Calculated properties

- Zn2TiO4 (Fd-3m), neutral Zn vacancy, 28-atom cell, from the pure elements: MS-B86bl (remark: doubtful: it includes the strain energy of another functional's geometry) energy of formation 5.01 eV
- monoclinic HfMoSb<sub>4</sub> (Cm, monoclinic), Mo<sub>Hf</sub><sup>0</sup> defect, 48-atom supercell, referenced to the pure elements: r2SCAN-L (remark: doubtful: it includes the strain energy of another functional's geometry) energy of formation 1.56 eV
- vacancy-ordered double perovskite Cs<sub>2</sub>TeCl<sub>6</sub>, V<sub>Cl</sub><sup>0</sup> defect, 36-atom supercell, referenced to the pure elements: SevenNet-l3i5+D3(BJ) (machine-learned potential) energy of formation 1.55 eV
- monoclinic KGaCr<sub>2</sub>O<sub>8</sub> (C2/m, monoclinic), V<sub>O</sub><sup>0</sup> defect (site 1 of 3), 36-atom supercell, referenced to the pure elements: PBEsol energy of formation 3.96 eV
- La2Pd4Sb3As (P-4m2), neutral Pd-on-Sb antisite (5-fold site), 30-atom cell, from the pure elements: HSE06 (remark: doubtful: it includes the strain energy of another functional's geometry) energy of formation 2.34 eV
- Y2AuZn3Ga4 (P-4m2), neutral Ga vacancy (site 3 of 3), 30-atom cell, from the pure elements: r2SCAN energy of formation 1.12 eV
- Ni2CuAl5 (R3m), neutral Ni vacancy (12-fold site), 32-atom cell, from the pure elements: PBEsol energy of formation 1.33 eV
- tetragonal LaPd<sub>5</sub>Al<sub>2</sub> (I4/mmm, tetragonal), V<sub>La</sub><sup>0</sup> defect, 32-atom supercell, referenced to the pure elements: HSE06 (remark: doubtful: it includes the strain energy of another functional's geometry) energy of formation 4.40 eV
- MnGe2Cl6 (C2/m), neutral H interstitial, 27-atom cell, from the pure elements: LDA (remark: doubtful: it includes the strain energy of another functional's geometry) energy of formation 0.88 eV
- orthorhombic ordered In<sub>0.75</sub>Ga<sub>0.25</sub>As<sub>0.75</sub>Sb<sub>0.25</sub> (Pmm2, orthorhombic), As<sub>Sb</sub><sup>0</sup> defect, 32-atom supercell, referenced to the pure elements: r2SCAN energy of formation -0.45 eV
- monoclinic CuCd<sub>2</sub>GaS<sub>4</sub> (Cm, monoclinic), V<sub>Cu</sub><sup>0</sup> defect, 32-atom supercell, referenced to the pure elements: LDA (remark: doubtful: it includes the strain energy of another functional's geometry) energy of formation 1.17 eV
- tetragonal Hf<sub>4</sub>CuZn<sub>3</sub> (P4/mmm, tetragonal), V<sub>Zn</sub><sup>0</sup> defect (site 1 of 2), 32-atom supercell, referenced to the pure elements: PBEsol energy of formation 1.80 eV
- trigonal V<sub>4</sub>CP<sub>2</sub>N (P-3m1, trigonal), N<sub>P</sub><sup>0</sup> defect, 32-atom supercell, referenced to the pure elements: r2SCAN+rVV10 energy of formation 0.74 eV
- RbLi₂YCl₆ (R3̄, No. 148), neutral Liᵢ, 40-atom cell, chemical potentials of the pure elements: WC (remark: doubtful: it includes the strain energy of another functional's geometry) energy of formation 1.31 eV
- monoclinic CsBeBr<sub>3</sub> (C2/m, monoclinic), V<sub>Be</sub><sup>0</sup> defect, 40-atom supercell, referenced to the pure elements: r2SCAN+SOC (remark: doubtful: it includes the strain energy of another functional's geometry) energy of formation 4.71 eV
- tetragonal LaRhPF (P4/nmm, tetragonal), P<sub>Rh</sub><sup>0</sup> defect, 32-atom supercell, referenced to the pure elements: PET-MAD-S 1.6 (machine-learned potential) energy of formation 2.91 eV